First-principles data

| crystal | space group | theory | average volume per atom [Å³ per atom] |
|---|---|---|---|
| ScMn6Ga2Ge4 | P6/mmm, No. 191 | r²SCAN | 14.4 |
| Mn3ZrF6 | R-3m | r2SCAN+U | 30.0 |
| Na4HgPdF8 | Cmmm, No. 65 | r²SCAN | 14.1 |
| Hf9Re4Se | P63/mmc, No. 194 | r²SCAN | 19.8 |